DFT results

Be3As2 in P-4m2 by PBE → formation energy -0.08 eV/atom
tetragonal Ba1 O4 Rb2 in I-42d, #122 by r2SCAN → formation energy -1.51 eV/atom
tetragonal Cs4 Pd2 Sn9 in I4mm, #107 by PBE → formation energy -0.31 eV/atom
monoclinic Lu2 O6 Ti1 Zn1 in P21/c, #14 by r2SCANh → formation energy -3.29 eV/atom
MnP-type RuAs by r2SCAN → formation energy -0.31 eV/atom
GdMg3 in Pm-3m by PBE → formation energy -0.08 eV/atom
monoclinic VCl2·2H2O in C2/m, #12 by PBE → formation energy -1.10 eV/atom
monoclinic As1 P2 Y4 in C2/c, #15 by r2SCAN → formation energy -1.57 eV/atom
rhombohedral Ag1 La1 O6 Ti2 in R32, #155 by r2SCAN → formation energy -2.98 eV/atom
orthorhombic F3 Tl1 in Pnma, #62 by r2SCAN → formation energy -2.01 eV/atom [measured: formation enthalpy -573 kJ/mol (orthorhombic)]
CeY3S6 in P21/m by r2SCAN → formation energy -2.42 eV/atom
orthorhombic Ca1 S4 Y2 in Imma, #74 by r2SCAN → formation energy -2.39 eV/atom
rhombohedral Ga1 Li2 Rh5 Zn2 in R-3m, #166 by r2SCAN → formation energy -0.39 eV/atom
cubic Mo1 Zn7 in Fm-3m, #225, NSP calculation by r2SCAN → formation energy -0.02 eV/atom
monoclinic La4 O4 S1 Se1 in C2/m, #12 by PBE → formation energy -3.12 eV/atom
Ni4P7 in R3 by r2SCAN → formation energy -0.27 eV/atom
Cu3Zr2F17 in R-3m by r2SCAN → formation energy -2.69 eV/atom
hexagonal Cr1 N2 Nb1 in P-6m2, #187 by PBE → formation energy -0.67 eV/atom
tetragonal Re1 Si1 Th1 in I41md, #109 by r2SCAN → formation energy -0.33 eV/atom
triclinic Cu1 Fe3 S5 in P1, #1 by r2SCAN → formation energy -0.51 eV/atom
tetragonal Bi1 K2 Mg2 Sb1 in P4/nmm, #129 by rev-vdW-DF2 → formation energy -0.58 eV/atom
tetragonal B2 V3 in P4/mbm, #127 by PBE → formation energy -0.73 eV/atom [measured: formation enthalpy -303.76 kJ/mol (298 K)]
Na9W2N7 in R3 by r2SCAN → formation energy -0.37 eV/atom
tetragonal Cu1 K1 Mn3 P3 in P4/nmm, #129 by r2SCAN → formation energy -0.56 eV/atom
hexagonal Ce1 Si1 Zn1 in P63/mmc, #194 by PBE → formation energy -0.56 eV/atom
PbSn3O4 in P4/nmm by r2SCAN → formation energy -1.32 eV/atom
rhombohedral Mg1 Ni2 Sb2 Ti1 in R3m, #160 by PBE → formation energy -0.54 eV/atom
cubic Au3 Cd1 in Pm-3n, #223, NSP calculation by r2SCAN → formation energy -0.06 eV/atom
cubic Au1 Ca1 Sb1 in F-43m, #216 by r2SCAN → formation energy -0.92 eV/atom
monoclinic Ac2 Ni1 O6 V1 in C2/m, #12 by r2SCAN → formation energy -2.99 eV/atom
cubic F1 N1 Th1 in F-43m, #216 by r2SCAN → formation energy -3.04 eV/atom
olivine-type Mg2SiSe4, NSP calculation by HSEsol → formation energy -1.07 eV/atom